First-principles data

## transition state in the aqueous cleavage of the Si-O bond of Si(CH2CH2CF3)(CH3)2-OSiH3 (a cluster model of a silylated oxide or low-k film) by HF with H3O⁺, 3 further explicit waters, etchant at 1 mol/L, its parts already together, direct path with no adduct; at this point: Si-F forms, Si-O breaks and 3 H transfers
ωB97M-V/SMD//B3LYP-D4 results
Si-O Wiberg bond order (bond to the leaving group): 0.43
intrinsic atomic orbital charge on the central Si: 1.52 e
intrinsic atomic orbital charge on the leaving O: -0.85 e
Si-F Wiberg bond order (forming bond): 0.20

## third transition state in the aqueous cleavage of the Si-O bond of Si(OSiH3)2(CH3)-OSiH3 (a cluster model of a low-k organosilicate) by water (helped by F⁻), 3 further explicit waters, etchant at 1 mol/L, associative path; at this point: Si-O breaks and H transfer
ωB97M-V/SMD//B3LYP-D4 results
Si-O Wiberg bond order (bond to the leaving group): 0.31
intrinsic atomic orbital charge on the central Si: 1.76 e
intrinsic atomic orbital charge on the leaving O: -0.92 e

## the second intermediate in the aqueous cleavage of the Si-O bond of Si(OH)3-OH by H2PO4⁻, 3 further explicit waters, etchant at 1 mol/L, associative path; at this point: adduct
ωB97M-V/SMD//B3LYP-D4 results
Si-O Wiberg bond order (bond to the leaving group): 0.70
intrinsic atomic orbital charge on the central Si: 1.88 e
intrinsic atomic orbital charge on the leaving O: -0.91 e

## first transition state in the aqueous cleavage of the Si-O bond of Si(C6H5)(OH)2-OSiH3 (a cluster model of a low-k film or a silane's monolayer) by water, 3 further explicit waters, in pure water, associative path; at this point: Si-O forms
ωB97M-V/SMD//B3LYP-D4 results
Si-O Wiberg bond order (bond to the leaving group): 0.64
intrinsic atomic orbital charge on the central Si: 1.79 e
intrinsic atomic orbital charge on the leaving O: -1.03 e
Si-O Wiberg bond order (forming bond): 0.23

## intermediate in the aqueous cleavage of the Si-O bond of Si(OSiH3)3-OH (a cluster model of SiO2) by water (helped by acetic acid), 3 further explicit waters, etchant at 1 mol/L, associative path; at this point: adduct
ωB97M-V/SMD//B3LYP-D4 results
Si-O Wiberg bond order (bond to the leaving group): 0.68
intrinsic atomic orbital charge on the central Si: 1.87 e
intrinsic atomic orbital charge on the leaving O: -0.85 e

## transition state 3 of H3O⁺-promoted hydrolytic cleavage of the Si-O bond in the SiO2 model cluster Si(OH)3-OSiH3, aqueous, 4 further explicit waters, etchant at 1 mol/L, associative path; at this point: Si-O breaks and 2 H transfers
ωB97M-V/SMD//B3LYP-D4 results
Si-O Wiberg bond order (bond to the leaving group): 0.36
intrinsic atomic orbital charge on the central Si: 1.89 e
intrinsic atomic orbital charge on the leaving O: -0.85 e

## fourth transition state for breaking the Si-O bond of SiF3-OSi(OH)3 by water in aqueous solution, with SiF3-OSi(OH)3 as a cluster model of SiO2, 6 further explicit waters, in pure water, associative path; at this point: Si-O breaks
ωB97M-V/SMD//B3LYP-D4 results
remark: the vibrations don't confirm a saddle
Si-O Wiberg bond order (bond to the leaving group): 0.12
intrinsic atomic orbital charge on the central Si: 2.09 e
intrinsic atomic orbital charge on the leaving O: -0.91 e

## the intermediate in the aqueous cleavage of the Si-O bond of SiF-O at a corner of the cube Si8O12, whose other corners bear H (a cluster model of SiO2) by water (helped by H3PO4), 3 further explicit waters, etchant at 1 mol/L, associative path; at this point: adduct
ωB97M-V/SMD//B3LYP-D4 results
Si-O Wiberg bond order (bond to the leaving group): 0.50
intrinsic atomic orbital charge on the central Si: 1.90 e
intrinsic atomic orbital charge on the leaving O: -1.00 e

## first intermediate in the cleavage of the Si–O bond of the SiO2 cluster model Si(OSiH3)(OH)2-OH by H2F3⁻ in water, 3 further explicit waters, etchant at 1 mol/L, associative path; at this point: adduct
ωB97M-V/SMD//B3LYP-D4 results
Si-O Wiberg bond order (bond to the leaving group): 0.76
intrinsic atomic orbital charge on the central Si: 1.92 e
intrinsic atomic orbital charge on the leaving O: -0.93 e
Si-F Wiberg bond order (new bond): 0.50

## second transition state in the aqueous cleavage of the Si-O bond of Si(OH)3-OPO(OH)2 (a cluster model of phosphosilicate glass) by F⁻ with NH4⁺, 3 further explicit waters, etchant at 1 mol/L, its parts already together, associative path; at this point: Si-O breaks
ωB97M-V/SMD//B3LYP-D4 results
Si-O Wiberg bond order (bond to the leaving group): 0.23
intrinsic atomic orbital charge on the central Si: 1.95 e
intrinsic atomic orbital charge on the leaving O: -1.02 e

## the second transition state in the aqueous cleavage of the Si-O bond of SiF3-OSi(NH2)3 (a cluster model of silicon oxynitride) by H3PO4, 3 further explicit waters, etchant at 1 mol/L, associative path; at this point: Si-O forms
ωB97M-V/SMD//B3LYP-D4 results
Si-O Wiberg bond order (bond to the leaving group): 0.61
intrinsic atomic orbital charge on the central Si: 2.00 e
intrinsic atomic orbital charge on the leaving O: -1.00 e
Si-O Wiberg bond order (forming bond): 0.07

## first intermediate in the aqueous cleavage of the Si-O bond of Si(OSiH3)3-OH (a cluster model of SiO2) by water (helped by NH3), 3 further explicit waters, etchant at 1 mol/L, associative path; at this point: adduct
ωB97M-V/SMD//B3LYP-D4 results
Si-O Wiberg bond order (bond to the leaving group): 0.68
intrinsic atomic orbital charge on the central Si: 1.86 e
intrinsic atomic orbital charge on the leaving O: -0.87 e

## intermediate in the aqueous cleavage of the Si-O bond of Si(CH3)(OH)2-OSiH3 (a cluster model of a low-k organosilicate) by H3PO4, 2 further explicit waters, etchant at 1 mol/L, associative path; at this point: adduct
ωB97M-V/SMD//B3LYP-D4 results
Si-O Wiberg bond order (bond to the leaving group): 0.72
intrinsic atomic orbital charge on the central Si: 1.78 e
intrinsic atomic orbital charge on the leaving O: -1.01 e

## TS3 for Si–O bond cleavage in Si(OH)F2-OSiH3 (SiO2 cluster model) by aqueous OH⁻, 4 further explicit waters, etchant at 1 mol/L, associative path; at this point: Si-O breaks
ωB97M-V/SMD//B3LYP-D4 results
Si-O Wiberg bond order (bond to the leaving group): 0.13
intrinsic atomic orbital charge on the central Si: 2.01 e
intrinsic atomic orbital charge on the leaving O: -1.04 e

## second intermediate in the aqueous cleavage of the Si-O bond of Si-OH at a corner of the cage Si4O6, whose other corners bear H (a cluster model of SiO2) by OH⁻, 3 further explicit waters, etchant at 1 mol/L, associative path; at this point: adduct
ωB97M-V/SMD//B3LYP-D4 results
Si-O Wiberg bond order (bond to the leaving group): 0.23
intrinsic atomic orbital charge on the central Si: 1.81 e
intrinsic atomic orbital charge on the leaving O: -0.72 e

## the second transition state in the aqueous cleavage of the Si-O bond of Si(CH3)2F-OSiH3 (a cluster model of a low-k organosilicate) by water, 3 further explicit waters, in pure water, associative path; at this point: H transfer
ωB97M-V/SMD//B3LYP-D4 results
Si-O Wiberg bond order (bond to the leaving group): 0.50
intrinsic atomic orbital charge on the central Si: 1.72 e
intrinsic atomic orbital charge on the leaving O: -1.02 e

## second transition state for H3PO4-assisted hydrolysis of the Si–O bond in the SiO2 cluster model SiF3-OSi(OH)F2 in aqueous solution, 3 further explicit waters, etchant at 1 mol/L, associative path; at this point: H transfer
ωB97M-V/SMD//B3LYP-D4 results
Si-O Wiberg bond order (bond to the leaving group): 0.64
intrinsic atomic orbital charge on the central Si: 2.04 e
intrinsic atomic orbital charge on the leaving O: -1.02 e

## second intermediate in the aqueous cleavage of the Si-O bond of Si(OH)3-OH by H3PO4, 1 further explicit water, etchant at 1 mol/L, associative path; at this point: adduct
ωB97M-V/SMD//B3LYP-D4 results
Si-O Wiberg bond order (bond to the leaving group): 0.27
intrinsic atomic orbital charge on the central Si: 1.90 e
intrinsic atomic orbital charge on the leaving O: -0.69 e

## the second transition state in the aqueous cleavage of the Si-O bond of Si(CH3)(OH)2-OSiH3 (a cluster model of a low-k organosilicate) by F⁻, 4 further explicit waters, etchant at 1 mol/L, associative path; at this point: Si-O breaks
ωB97M-V/SMD//B3LYP-D4 results
Si-O Wiberg bond order (bond to the leaving group): 0.22
intrinsic atomic orbital charge on the central Si: 1.84 e
intrinsic atomic orbital charge on the leaving O: -1.04 e

## TS1 for H3O⁺ acid hydrolysis of the Si-O bond in SiF3-OSiH3, a SiO2 cluster model, in water, 4 further explicit waters, etchant at 1 mol/L, associative path; at this point: Si-O forms
ωB97M-V/SMD//B3LYP-D4 results
Si-O Wiberg bond order (bond to the leaving group): 0.75
intrinsic atomic orbital charge on the central Si: 2.07 e
intrinsic atomic orbital charge on the leaving O: -1.02 e
Si-O Wiberg bond order (forming bond): 0.24

## intermediate in the aqueous cleavage of the Si-O bond of Si(OH)3-OSi(NH2)3 (a cluster model of silicon oxynitride) by HF2⁻, 3 further explicit waters, etchant at 1 mol/L, associative path; at this point: adduct
ωB97M-V/SMD//B3LYP-D4 results
Si-O Wiberg bond order (bond to the leaving group): 0.64
intrinsic atomic orbital charge on the central Si: 1.90 e
intrinsic atomic orbital charge on the leaving O: -1.01 e
Si-F Wiberg bond order (new bond): 0.44

## second transition state in the aqueous cleavage of the Si-O bond of Si(OH)3-OSn(OH)3 (a cluster model of a silicate of Sn) by HF, 3 further explicit waters, etchant at 1 mol/L, associative path; at this point: 2 H transfers
ωB97M-V/SMD//B3LYP-D4 results
Si-O Wiberg bond order (bond to the leaving group): 0.58
intrinsic atomic orbital charge on the central Si: 1.90 e
intrinsic atomic orbital charge on the leaving O: -1.00 e

## second activated complex formed when an aqueous HF2⁻ ion cleaves the silicon–oxygen bond of the SiO2 model compound SiF3-OSi(OH)3, 2 further explicit waters, etchant at 1 mol/L, associative path; at this point: Si-F forms and H transfer
ωB97M-V/SMD//B3LYP-D4 results
Si-O Wiberg bond order (bond to the leaving group): 0.62
intrinsic atomic orbital charge on the central Si: 2.01 e
intrinsic atomic orbital charge on the leaving O: -1.03 e
Si-F Wiberg bond order (forming bond): 0.16

## transition state no. 3 for the aqueous hydrolysis of the Si-O bond in the SiO2 cluster model SiF3-OSi(OH)3 by H2O, 6 further explicit waters, in pure water, associative path; at this point: H transfer
ωB97M-V/SMD//B3LYP-D4 results
Si-O Wiberg bond order (bond to the leaving group): 0.43
intrinsic atomic orbital charge on the central Si: 2.02 e
intrinsic atomic orbital charge on the leaving O: -0.91 e